First-principles data

HfO2 (Pca21), Al on Hf's site next to Ta on Hf's site, charge -1, spin 1/2, about C1 symmetry, nucleus: O with 1 Ta at 2.04 Å and 2 Hf at 2.10 to 2.15 Å, 2.04 Å from the atom with the most spin by r²SCAN on HSE06 geometries (remark: the electron may be partly the host's own) → e²qQ/h for ¹⁷O 2.52 MHz, spin density integrated over the atom's Voronoi cell 0.044 electrons